* clean Cu2O(111) with adsorbed H2O2, coverage 0.81 per nm², intact: r²SCAN+rVV10 (remark: at best metastable, as a reacted form is lower in r2SCAN+rVV10) shortest adsorbate–surface O–Cu distance 1.91 Å, shortest O-H···O hydrogen bond length, from the adsorbate's H to the acceptor 1.74 Å, largest change in O-H bond length on adsorption 0.031 Å, largest Δd(O-O) on adsorption 0.021 Å